Q: What does r2SCAN give for Sc4PtGa12 in Im-3m?
A: The interband ε_2 at 0.5 eV is 116, the interband ε_2 at 0.75 eV is 69, the interband ε_2 at 1 eV is 51, the interband ε_2 at 1.25 eV is 50, the interband ε_2 at 1.5 eV is 37 and the interband ε_2 at 2 eV is 24.

Q: What does r2SCAN give for Ga2Zn2ScSr in P-3m1, No. 164?
A: The interband ε_2 at 3 eV is 13 and the interband ε_2 at 5 eV is 6.4.

Q: What does r2SCAN give for Zr5Te in C2/m, No. 12?
A: The interband ε_2 at 0.5 eV is 62, the interband ε_2 at 0.75 eV is 53, the interband ε_2 at 1 eV is 46, the interband ε_2 at 1.25 eV is 35, the interband ε_2 at 1.5 eV is 31 and the interband ε_2 at 2 eV is 23.

Q: What does r2SCAN give for Ag6Ca2P5 in I4/mmm, No. 139?
A: The interband ε_2 at 3 eV is 10 and the interband ε_2 at 5 eV is 8.7.